Simulation summary

bare Ir(111) surface, surface Ir atom (bonded to 9 Ir, and to Ga of the adsorbate; level with the adsorbate-free surface's top heavy atom) beside intact adsorbed GaCl3, coverage 0.98 per nm² by RPBE ΔSCF on r2SCAN+rVV10 geometries (remark: its lab check passed, but had no case like this; at best metastable, as a reacted form is lower) → Ir 4f7/2 core-electron binding energy (CEBE) from E_F on a scale anchored to one measured line 60.43 eV, XPS chemical shift of Ir 4f7/2 from the substrate component -0.38 eV